DFT results

Task: estimate the r²SCAN-D4/SMD//B3LYP-D4 result for HF attack on GeH₂(GeH₃)–OH (molecular model of germanium) in water with cleavage of the Ge–O bond (3 additional explicit H₂O, etchant at 1 mol L⁻¹, associative reaction path) (remark: this method missed its lab check).
Answer: Gibbs energy of the product complex relative to the separated reactants (25 °C) 15.9 kJ/mol

Task: estimate the HISS result for Sc on Hf's site next to interstitial Cu in monoclinic HfO2 (P21/c) (net spin 1 μB at charge -1 and 0 μB at charge -2) (remark: one charge is never the lowest (negative U); the host also self-traps holes; such values missed their lab check).
Answer: vertical emission energy if radiative (hole capture at charge -2) 4.59 eV

Task: estimate the r²SCAN+rVV10 result for cerium-doped Hf₀.₅Zr₀.₅O₂, antipolar orthorhombic phase (Pbca), dopant concentration 12.5% of cation sites (lattice-matched to the polar phase's (111) plane under +2% biaxial strain, own minimum-energy orientation, cation disorder from a single Hf₁₄Zr₁₄Ce₄O₆₄ SQS).
Answer: volume per cation site 35.15 Å³ and mean in-plane stress (positive if tensile) 7.9 GPa

Task: estimate the DFT-HSE06 result for Sn on Zn's site near the interface of amorphous Al2O3 on ZnO(11-20) (2.3 Å deep in ZnO, measured from interface 1) (remark: one site in one model; shallow levels aren't counted).
Answer: stable charge across the gap of ZnO 2 e

Task: estimate the r²SCAN+rVV10 result for a single C adatom on Mo(211) (remark: not checked against measurements; the slab's magnetism may be an artefact).
Answer: adsorption energy from the free atom (negative if bound) -7.509 eV

Q: What does r²SCAN on HSE06 geometries give for Cl on O's site next to Sr on Zr's site in monoclinic ZrO2 (P21/c) (charge -2, spin 1/2, on the O site with 3 Zr at a mean 2.09 Å, about C1 symmetry, nucleus: Zr with 7 O at 2.06 to 2.30 Å, 3.09 Å from the atom with the most spin) (remark: hardly checked against measurements for such a metal; the orbital term is left out, and may be large; the isotropic part lacks core polarization; in a test radical the isotropic part was over 25% off the all-electron value)?
A: The axial ⁹¹Zr hyperfine coupling b (A∥ = a + 2b) is -7.08 MHz.

Task: estimate the r²SCAN + transition-state theory result for an O vacancy in amorphous In-Ga-Zn oxide (In:Ga:Zn = 1:3:6) (mean over sites) (remark: a learned potential made the glass; not checked against measurements).
Answer: log10 of the lowest-barrier hop's rate per second (charge +2, the vacancy moves, at 100 °C) 3.5 and log10 of the lowest-barrier hop's rate per second (charge +2, the vacancy moves, at 250 °C) 6.2

Q: What does PBEsol ΔSCF on r²SCAN+rVV10 geometries give for a C atom (bonded to 2 H, C and Ga; one of 3 alike) of intact adsorbed GaEt3 on (0001) surface of β-Si₃N₄ with OH and NH coverages of 6.0 and 6.0 nm⁻² (coverage = 0.67/nm2) (remark: its lab check passed, but had no case like this; the surface is metastable, as it has a lower form)?
A: The core-level C 1s binding energy (from the vacuum level of the adsorbate-free surface, calibrated to one measured line) is 288.70 eV.

Q: What does DD-PBE0 on HSE06 geometries give for N_O–Zr_Si in alpha-quartz SiO₂ (charge +2, spin 1/2, about C1 symmetry, nucleus: Si with 3 O at 1.58 to 1.69 Å and 1 N at 1.79 Å, 1.79 Å from the atom with the most spin) (remark: the isotropic part lacks core polarization)?
A: The isotropic ²⁹Si hyperfine coupling a is 19.1 MHz and the axial ²⁹Si hyperfine coupling b (A∥ = a + 2b) is -1.60 MHz.

Task: estimate the LAK with a full core hole on r²SCAN geometries result for an O atom (neighbours Ga at 1.86 Å (which has 4 O), Ga at 1.88 Å (4 O), Ga at 1.92 Å (4 O)) in amorphous 1:4:1 indium-gallium-zinc oxide (quenched sample no. 2, free of defects, convolved with a 1 eV broadening function, energies calibrated on the observed peak of ZnO) (remark: not checked against measurements; a learned potential made the glass).
Answer: peak cross-section of the O K-edge absorption (1st of 3 peaks) 1.13 Mb, peak cross-section of the O K-edge absorption (2nd of 3 peaks) 0.97 Mb and peak cross-section of the O K-edge absorption (3rd of 3 peaks) 0.53 Mb

Q: What does PBEsol on HSE06 geometries give for Au_Si–Sb_Si in c-Si (charge 0, spin 1, about C3v symmetry, nucleus: Si with 4 Si at 2.36 Å, 7.69 Å from the atom with the most spin, mean of 6 alike) (remark: the ground state is unsure; the isotropic part lacks core polarization)?
A: The isotropic ²⁹Si hyperfine coupling a is -3.98 MHz and the axial ²⁹Si hyperfine coupling b (A∥ = a + 2b) is -1.09 MHz.

Q: What does RPBE on r²SCAN geometries give for Sb migration by the interstitial mechanism in NbSi2 (P6222) (remark: not checked against measurements)?
A: The migration barrier (along [001]) is 2.27 eV, the migration barrier (in all three dimensions) is 2.66 eV and the solution energy at the highest saddle (against bulk Sb) is 6.75 eV.

Q: What does r²SCAN on HSE06 geometries give for V_O–V_O in theta-Al₂O₃ (q = -1, S = 1/2, 3-fold and 3-fold coordinated O sites with mean Al–O distances of 1.83 and 1.79 Å, approximate C1 symmetry)?
A: The net spin on all the Al atoms is 0.71 electrons and the net spin on all the O atoms is 0.28 electrons.

Q: What does r²SCAN on HSE06 geometries give for Fe_Ga–Li_Ga in β-Ga₂O₃ (C2/m, monoclinic) (charge -1, spin 2, on the Ga site with 4 O at a mean 1.84 Å and the Ga site with 6 O at a mean 2.00 Å, about C1 symmetry, nucleus: O with 2 Ga at 1.86 to 1.94 Å and 1 Fe at 1.95 Å, 1.95 Å from the atom with the most spin) (remark: in a test radical the isotropic part was over 25% off the all-electron value)?
A: The isotropic ¹⁷O hyperfine coupling a is -19.6 MHz and the axial ¹⁷O hyperfine coupling b (A∥ = a + 2b) is -2.85 MHz.

Task: estimate the HSE06 ΔSCF on r²SCAN geometries result for Hg_Cd in zinc-blende CdTe (charge 0, atom: Te with 3 Cd at 2.84 Å and 1 Hg at 2.85 Å, 2.8 Å from the defect) (remark: such values missed their lab check, which had only other elements).
Answer: core-level Te 3d binding-energy shift (relative to the perfect crystal) 0.00 eV

Q: What does PW6B95-D3(BJ)//ωB97X-D3(BJ) give for the product complex of the gas-phase ligand exchange RhCl₃ + Al(N(CH₃)₂)3 → Rh(N(CH₃)₂)Cl₂ + Al(N(CH₃)₂)2Cl (spin singlet) (remark: not checked against measurements; a ground state's spin is unsure)?
A: The enthalpy at 298 K relative to the separated reactants is -352.3 kJ/mol.

Q: What does rev-vdW-DF2 give for an ordered monolayer of the sulfonic acid C4H10O3S (R-SO3H → RSO3* + H*, R = butyl, H* on a surface anion) on clean GaN(10-10) surface (remark: not checked against measurements; a small difference, which magnifies errors)?
A: The reaction energy per added molecule (on going from 2.43 to 3.04 per nm², negative if favourable) is -4.5 eV and the reaction energy per added molecule (on going from 3.04 to 4.06 per nm², negative if favourable) is -2.5 eV.

Q: What does PBEsol ΔSCF on r²SCAN+rVV10 geometries give for an I atom (in HfI2; bonded to Hf, and to Ni of the surface; one of 2 alike) of reacted HfI4 (split into HfI2 (on Ni and Si), I (on Ni) and I (on Si)) on bare, unpassivated NiSi(010) (space group No. 62, Pnma setting, b shortest) (coverage = 0.89/nm2) (remark: not checked against measurements; the thin slab distorts; the surface is metastable, as it has a lower form; other products may be lower)?
A: The core-level I 3d5/2 binding-energy shift (relative to I bonded to Hf in gaseous HfI4, after adding the adsorbate-free surface's work function) is -2.18 eV.

Task: estimate the rev-vdW-DF2 result for the dissociation of SiI₃OCH₃* into SiI₂OCH₃* and I* on the Si-terminated HfSi(210) surface (lattice parameters b < c < a) (remark: not checked against measurements; an adsorbate has partly split).
Answer: reaction energy (each species adsorbed separately) -0.92 eV

Q: What does DFT-r2SCAN give for an O atom (bonded to 4 In; 3.38 Å from the defect) at an O vacancy with one H 3.8 Å away (charge -1; as H on metal; the missing O was bonded to 1 Ga and 2 Zn; the metals nearest to the vacant site are In at 1.6 Å, In at 1.8 Å, Zn at 1.9 Å, Zn at 3.5 Å and In at 3.6 Å) in amorphous 5:1:3 indium-gallium-zinc oxide (remark: not checked against measurements; a learned potential made the glass; it may ionize in a larger cell; metals trap two of the electrons, and in HSE06 such forms are almost never as stable as charge +1; without the cell's charged background, about 0.2 eV higher per unit of positive charge; with the core hole its sign may differ)?
A: The initial-state O 1s binding-energy shift (relative to its element's mean in the defect-free film) is 0.03 eV and the initial-state O 1s binding-energy shift (relative to the same atom without the defect) is -0.01 eV.

Task: estimate the ωB97M-V/C-PCM//B3LYP-D4 result for H₃O⁺-assisted hydrolysis of NbO(OH)₂–ONbO(OH)₂ (a cluster mimicking Nb₂O₅) at the Nb–O bond in water (hydrolytic pathway, 1 M etchant, 3 added explicit waters) (remark: this method missed its lab check; the metal has fewer neighbors than in many solids, so may react far more easily than its film; the metal may hold too few waters; ωB97M-V's barriers on metals are below measured ones; forms with a further bridge, which can be much lower, were left out).
Answer: Gibbs energy barrier at 25 °C (largest rise from the reactants or any minimum reached first) 32.3 kJ/mol and log10 of the Eyring rate per bond in s⁻¹ (25 °C, 1 mol/L of etchant) 7.1

Task: estimate the PBEsol on HSE06 geometries result for W_Hf–Hᵢ in ordered Hf₀.₅Zr₀.₅O₂ (Pc, monoclinic) (polar orthorhombic phase, Hf and Zr in alternate (001) planes, charge 0, spin 1/2, about C1 symmetry, nucleus: Zr with 7 O at 2.04 to 2.26 Å, 3.49 Å from the atom with the most spin).
Answer: net spin on the atom (in its Voronoi cell) 0.006 electrons

Q: What does DFT-r2SCAN give for an O atom (bonded to 1 Ga and 2 Zn; 2.83 Å from the defect) at an O vacancy holding one H (charge -1; as H on metal; the missing O was bonded to 2 In, 1 Ga and 1 Zn; nearest metals Ga at 1.6 Å, In at 2.1 Å, In at 2.2 Å, Zn at 2.9 Å and Zn at 3.0 Å) in amorphous 3:2:1 indium-gallium-zinc oxide (remark: such values missed their lab check; a learned potential made the glass; it may ionize in a larger cell; metals trap two of the electrons, and in HSE06 such forms are almost never as stable as charge +1)?
A: The quadrupole coupling C_Q of ¹⁷O is -3.44 MHz and the field-gradient asymmetry η is 0.67.

Task: estimate the transition-state theory with Eckart tunneling on PW6B95-D3(BJ)//ωB97X-D3(BJ) result for the gas-phase abstraction Rh(Me-amd)(CO)₂ + CH₃ → Rh(CH₃NC(CH₂)NCH₃)(CO)₂ + CH₄ (Me-amd: N,N'-dimethylacetamidinate) (remark: not checked against measurements).
Answer: log10 of the rate constant in cm³ molecule⁻¹ s⁻¹ (100 °C, high-pressure limit) -17.5, log10 of the rate constant in cm³ molecule⁻¹ s⁻¹ (200 °C, high-pressure limit) -16.8, log10 of the rate constant in cm³ molecule⁻¹ s⁻¹ (300 °C, high-pressure limit) -16.3 and log10 of the rate constant in cm³ molecule⁻¹ s⁻¹ (400 °C, high-pressure limit) -15.9

Task: estimate the DD-PBE0 on HSE06 geometries result for Si on La's site in hexagonal La2O3 (P-3m1) (charge 0, spin 1/2, about Cs symmetry, nucleus: La with 7 O at 2.39 to 2.85 Å, with the most spin, mean of 2 alike) (remark: this charge is never the stable one; probably depends on the cell's size).
Answer: net spin on the atom (in its Voronoi cell) 0.127 electrons

Q: What does PBEsol ΔSCF on r²SCAN+rVV10 geometries give for a Ga atom (bonded to 3 C, and to Ge of the surface) of intact adsorbed GaMe3 on bare Ge(100), with buckled dimers (p(2×2)) (coverage 0.78 per nm²) (remark: its lab check passed, but had no case like this; its calibration, in a metal, may not carry over; at best metastable, as a reacted form is lower)?
A: The core-level Ga 2p3/2 binding energy (from the vacuum level of the adsorbate-free surface, calibrated to one measured line) is 1120.14 eV.

Task: estimate the DFT-r2SCAN result for Ru on In's site in zinc-blende InP (F-43m) (charge +1) (remark: such values missed their lab check, which had only other elements; one k-point can split like atoms by about 0.3 eV).
Answer: initial-state P 2p binding-energy shift from the perfect crystal (mean over 4 atoms 2.3 Å from the defect's centre) 0.70 eV and initial-state In 3d binding-energy shift from the perfect crystal (mean over 11 atoms 4.1 Å from the defect's centre) 0.27 eV

Task: estimate the r²SCAN+rVV10 result for Ir_Mo in 2H-MoSe₂ (remark: the spin is unsure; a lower state may be missing).
Answer: unpaired electrons (charge 0) 1, unpaired electrons (charge -1) 0.0 and local moment on the Ir atom (charge 0, in its PAW sphere) 0.16 μB

Task: estimate the rev-vdW-DF2 result for HCHO* dissociation to CH₂* + O* on Cl/Ru(0001) with 5.9 Cl atoms/nm² (slab area 1.02 × 10⁻¹⁴ cm² per cell) (remark: not checked against measurements).
Answer: reaction energy (each species adsorbed separately) -0.90 eV

Q: What does r²SCAN-D4/SMD//B3LYP-D4 with 12 explicit outer waters give for the ionization of [Sb(C₆H₆O₇)(OH)(H₂O)] in water to its conjugate base [Sb(C₆H₄O₇)(H₂O)₂]⁻ and H⁺ (ligand, in any protonation state: citrate) (remark: the same calculation in ωB97M-V/SMD missed its lab check; the method's mean absolute error on like measurements is 2.6 log units)?
A: The pKa at 25 °C is 3.9.

Task: estimate the harmonic transition-state theory on rev-vdW-DF2 result for splitting of chemisorbed N(CH₃)₂ into adsorbed CH₃NCH₂ and a hydrogen adatom on Al-terminated NiAl(100) (remark: this method missed its lab check on barriers; the barrier may be too low, as DFT didn't follow the whole path).
Answer: log10 of the forward rate constant in s⁻¹ (200 °C) 5.6, log10 of the forward rate constant in s⁻¹ (300 °C) 7.0, log10 of the forward rate constant in s⁻¹ (400 °C) 7.9 and log10 of the backward rate constant in s⁻¹ (300 °C, per site at unit coverages) 1.6

Task: estimate the DFT-r2SCAN result for an O atom (bonded to 1 In, 1 Ga and 2 Zn; 2.70 Å from the defect) at interstitial H (charge -1; as a hydroxyl; nearest metals Ga at 2.3 Å, Zn at 2.5 Å, In at 2.6 Å, In at 2.8 Å and Zn at 2.8 Å) in amorphous In-Ga-Zn oxide (In:Ga:Zn = 3:1:2) (remark: such values missed their lab check; a learned potential made the glass; it may ionize in a larger cell; metals trap two of the electrons, and in HSE06 such forms are almost never as stable as charge +1).
Answer: quadrupole coupling C_Q of ¹⁷O -2.69 MHz and field-gradient asymmetry η 0.66